{"compound": "aqueous equilibrium [SiO(OH)3]⁻ + C6H6O3 ⇌ [Si(C6H5O3)(OH)4]⁻", "system": "ligand, in any protonation state: maltolate", "method": "ωB97M-V/C-PCM//B3LYP-D4 with no outer waters", "remark": "not checked against measurements, and ωB97M-V/SMD's mean absolute error on binding constants is 8.1 log units", "log10 of the equilibrium constant at 25 °C": -0.2}
{"compound": "gas-phase reaction e + SiCl2(OSiH3) → SiH3O⁺ + SiCl2⁻ + e (ion-pair formation, rearranged cation)", "method": "PBE0-D3(BJ)//ωB97X-D3(BJ)", "remark": "not checked against measurements", "thermochemical threshold energy at 0 K [eV]": 8.77}
{"compound": "Ru(C2H5)Cp(CO)2 adsorbed on Ru(0001) precovered with 1.3 (Cp) per nm²", "system": "periodic surface cell of 1.59 square nanometres", "method": "rev-vdW-DF2", "net Bader charge on the adsorbate [e]": -0.86, "work function change on adsorption [eV]": -0.48, "highest harmonic wavenumber of the adsorbate [cm-1]": 3159}
{"compound": "bare Mo(110)", "system": "reaction OctSH → C8H17S* + H* (by S-H scission; OctSH = 1-octanethiol), 1.54 nm² cell, gas at 10 Pa", "method": "transition-state theory on rev-vdW-DF2//r2SCAN+rVV10", "remark": "this method missed its lab check on sticking probabilities; an upper limit; no saddle was found", "log10 of the reaction probability per collision (250 °C)": 0.0}